* MgSn3O4 (I4mm), neutral Sn-on-Mg antisite, 32-atom cell, from the pure elements: MACE-MPA-0+D3(BJ) (machine-learned potential) defect formation energy 1.76 eV
* Ge6S2SeTe3 (P1), neutral vacant germanium site (VGe) (site 5 of 6), 24-atom cell, chemical potentials of the pure elements: AM05 (remark: doubtful: it includes the strain energy of another functional's geometry) defect formation energy 0.49 eV
* NbTaLi2O6 (R3), neutral vacant niobium site (VNb), 40-atom cell, chemical potentials of the pure elements: PET-OMat-S (machine-learned potential) defect formation energy 16.44 eV
* GeSi2O6 (C2), neutral lithium interstitial defect (Li_i), 36-atom cell, chemical potentials of the pure elements: MACE-MPA-0 (machine-learned potential) defect formation energy -1.76 eV
* W2CaBaO8 (I-4), neutral vacant oxygen site (VO) (site 1 of 2), 24-atom cell, chemical potentials of the pure elements: PBEsol defect formation energy 5.49 eV
* rock-salt CdS (Fm-3m), neutral Cd vacancy, 32-atom cell, Cd-rich: MACE-MPA-0+D3(BJ) (machine-learned potential) defect formation energy 2.61 eV
* BaHfFe2Si2 (P4mm), neutral Fe vacancy, 24-atom cell, from the pure elements: MACE-MPA-0 (machine-learned potential) defect formation energy 1.23 eV
* Al2SeS, neutral vacant aluminum site (VAl) (next to 1 Al and 3 Se) in a sheet, 36-atom cell, chemical potentials of the pure elements: LDA (remark: doubtful: it includes the strain energy of another functional's geometry) defect formation energy 2.59 eV
* ZnSiO3 (P-1), neutral vacant oxygen site (VO) (site 2 of 3), 30-atom cell, chemical potentials of the pure elements: PBEsol defect formation energy 5.15 eV
* HfZrSi2O8 (I-4), neutral O vacancy (site 1 of 2), 24-atom cell, from the pure elements: PBEsol defect formation energy 5.82 eV
* InSc4N5 (R-3m), neutral vacant scandium site (VSc) (site 2 of 2), 30-atom cell, chemical potentials of the pure elements: r2SCAN (remark: doubtful: it includes the strain energy of another functional's geometry) defect formation energy 10.26 eV
* MoTaSSe3 (P3m1), neutral vacant tantalum site (VTa), 24-atom cell, chemical potentials of the pure elements: PBE+D3(BJ) defect formation energy 3.77 eV
* A15 PbNb3, neutral hydrogen interstitial defect (H_i), 32-atom supercell, Pb-rich conditions: PBEsol defect formation energy -0.36 eV
* TiHfO4 (P2_1), neutral vacant oxygen site (VO) (site 4 of 4), 24-atom cell, chemical potentials of the pure elements: PBE defect formation energy 5.01 eV
* antifluorite K2O, neutral copper interstitial defect (Cu_i), 48-atom supercell, K-rich conditions: r2SCAN+D4 defect formation energy 2.96 eV
* Ge5SnN8 (Pm), neutral vacant germanium site (VGe) (site 1 of 5), 28-atom cell, chemical potentials of the pure elements: LDA (remark: doubtful: it includes the strain energy of another functional's geometry) defect formation energy 9.73 eV
* TiHf3N4 (I4/mmm), neutral vacant titanium site (VTi), 32-atom cell, chemical potentials of the pure elements: SCAN (remark: doubtful: it includes the strain energy of another functional's geometry) defect formation energy 1.62 eV
* YScTa2O8 (P2), neutral Sc-on-Ta antisite (site 2 of 2), 24-atom cell, from the pure elements: PET-OMat-S (machine-learned potential) defect formation energy 3.97 eV
* Zn3CdS3Se (Cm), neutral native sulfur interstitial (S_i), 32-atom cell, chemical potentials of the pure elements: r2SCAN (remark: doubtful: it includes the strain energy of another functional's geometry) defect formation energy 2.24 eV
* chalcopyrite InLiTe2, neutral vacant lithium site (VLi), 32-atom cell, chemical potentials of the pure elements: PBEsol (remark: doubtful) defect formation energy 2.57 eV
* W4ZrHf (F-43m), neutral antisite zirconium on the hafnium sublattice (ZrHf), 24-atom cell, chemical potentials of the pure elements: PBE defect formation energy 0.07 eV
* PbBr2 (P6_3mc), neutral vacant lead site (VPb), 24-atom supercell, Br-rich conditions: PET-OMat-S (machine-learned potential) (remark: doubtful: it includes the strain energy of another functional's geometry) defect formation energy 0.64 eV
* SiGe (Pm), neutral antisite silicon on the germanium sublattice (SiGe) (site 1 of 4), 32-atom supercell, Ge-rich conditions: AM05 (remark: doubtful: it includes the strain energy of another functional's geometry) defect formation energy -0.01 eV
* WMoS2Te2 (P-6m2), neutral W vacancy, under -1.6% of biaxial strain in the (0001) plane (on the ordered crystal's own axes), 24-atom cell, from the pure elements: PBE (remark: doubtful: it includes the strain energy of another functional's geometry) defect formation energy 1.92 eV
* Al2GaBN4 (Pm), neutral vacant gallium site (VGa), 32-atom cell, chemical potentials of the pure elements: PET-OMat-S (machine-learned potential) (remark: doubtful: it includes the strain energy of another functional's geometry) defect formation energy 6.18 eV
* cadmoselite (CdSe), neutral fluorine interstitial defect (F_i), 36-atom supercell, Cd-rich conditions: PBE+D3(BJ) (remark: doubtful: it includes the strain energy of another functional's geometry) defect formation energy -1.54 eV
* AlGa3N4 (P3m1), neutral vacant nitrogen site (VN) (site 3 of 4), 32-atom cell, chemical potentials of the pure elements: revPBE+D3 (remark: doubtful: it includes the strain energy of another functional's geometry) defect formation energy 4.99 eV
* MoW2S4Se2 (Cm), neutral antisite selenium on the sulfur sublattice (SeS) (site 1 of 4), 27-atom cell, chemical potentials of the pure elements: PET-OMat-S+D3(BJ) (machine-learned potential) defect formation energy 0.59 eV
* HfTe3, neutral Hf vacancy in a sheet, 32-atom cell, Hf-rich: MACE-MPA-0 (machine-learned potential) defect formation energy 3.55 eV
* MoHfSe3Te (P3m1), neutral vacant molybdenum site (VMo), 24-atom cell, chemical potentials of the pure elements: PBE (remark: doubtful: it includes the strain energy of another functional's geometry) defect formation energy 4.64 eV
* WMoN2 (P3m1), neutral N vacancy (next to 3 Mo and 1 W), 36-atom cell, from the pure elements: PET-OMat-S (machine-learned potential) defect formation energy 1.53 eV
* willemite-II Si3N4 (I-43d), neutral hydrogen interstitial defect (H_i), 28-atom supercell, N-rich conditions: LDA defect formation energy 2.76 eV